IrMn [P4/mmm, no. 123] by HISS → theoretical electronic band gap 0.00 eV
Sr3Tl [P4/mmm, no. 123] by HSE → heat of formation -0.25 eV atom⁻¹
BaPbSn2O6 [Pmm2] by HSE → theoretical lowest direct bandgap 3.304 eV
Hf2Co6B [Fm-3m], +1.5% biaxial strain in the (001) plane, other dimensions held by SCAN → net magnetization 0.33 μB/atom